Simulation summary

At the DD-PBE0 + transition-state theory with r2SCAN prefactors level, interstitial hydrogen in amorphous InGaZnO4 quenched at 270 K/ps (168-atom supercell, sample 3) (remark: a learned potential made the glass; the activation energy is too high, to judge by measurements) shows a log10 of the defect's diffusivity in cm²/s (charge +1, at 100 °C) of -22.6, a log10 of the defect's diffusivity in cm²/s (charge +1, at 200 °C) of -18.0, a log10 of the defect's diffusivity in cm²/s (charge +1, at 300 °C) of -15.1 and a log10 of the defect's diffusivity in cm²/s (charge +1, at 400 °C) of -13.0.